Calculated properties

HSE06 predicts that a Nb5V(010) slab (C2/m, no. 12) (6.8 Å thick layer) has a theoretical bandgap of 0.0 eV.
r²SCAN+rVV10 gives Mg incorporated on the Ni sublattice in epsilon-Ni3N (1 out of 18) a DOS near E_F (about ±0.4 eV) of 0.548 states/eV per atom.
DD-r²SCANH predicts that Pb3SnSSe3 (P1, no. 1) has a theoretical widest band gap in the vicinity of the Fermi level of 0.612 eV and a theoretical occupied-unoccupied gap of 0.612 eV.
PBEsol predicts that Ta incorporated on the Nb sublattice (site 3 of 4) in Nb4V3C2N5 (Imm2, no. 44) (25% Ta doping) has a lattice parameter along the a axis of 3.027 angstrom, a length of lattice vector b of 4.302 angstrom, a c-axis lattice parameter of 21.21 angstrom, an average distance from the dopant site to its 6 nearest neighbors of 2.161 angstrom and a change in cell volume per atom of -0.002 %.
PBEsol gives Pb incorporated on the Mo sublattice in Hf2MoPd (P4/mmm, no. 123) (1 out of 8) a DOS near E_F (about ±0.4 eV) of 0.694 states/eV per atom.
r2SCAN gives VMoPt4 (Pmmm, no. 47) a volume per atom of 15 Å³/atom.
r2SCAN gives Pb incorporated on the Sn sublattice (site 3 of 3) in Ca2Ag3AlSn4 (C222, no. 21) (1 out of 12) a ΔE_sub of 0.4 eV.
r²SCAN+rVV10 predicts that Fe substituting for Si in chalcopyrite MgSiAs2 (I-42d) (1 in 8) has a net μ_spin per cell of 4 Bohr magnetons and a largest atomic spin magnetic moment of 3.330 Bohr magnetons.
HSE12s gives the (100) surface of Ni6SnTe2 (I4mm) (7.5 Å film) (remark: doubtful: it includes the strain energy of another functional's geometry) a surface energy per unit area of 1.1 J/m^2.
HSE12 predicts that MnZnCr3AlSe8 (R3m, no. 160) has a theoretical bandgap of 1.5 eV.
SOGGA predicts that a CoNiCuAl3(110) slab (P4mm, no. 99) (8.1 Å thick layer) has a work function of 4.8 eV.
MACE-MPA-0 (machine-learned potential) predicts that BiSO (I4/mmm) has a bulk modulus B_0 of 90 GPa.
r2SCAN gives VCrGe2O8 (Imm2, no. 44) a density of 5.490 g cm⁻³, a mean nearest-neighbor separation of 1.880 angstrom, a lattice parameter along the a axis of 6.231 angstrom, a length of lattice vector b of 6.282 angstrom, a c-axis lattice parameter of 5.814 angstrom and a mean separation ⟨d⟩ between chromium and its 6 closest neighbors of 1.927 angstrom.
SCAN+rVV10 gives FePt5 (P4/mmm, no. 123) a theoretical bandgap of 0.0 eV.
rev-vdW-DF2 gives a CuZn3Ga(100) slab (Cmcm, no. 63) (8.6 Å thick layer) (remark: doubtful) a DOS near E_F (about ±0.2 eV) of 0.334 states/eV per atom.
PBEsol gives a Cu2SnS3(010) slab (Imm2, no. 44) (17.1 Å thick layer) a work function of 4.8 eV.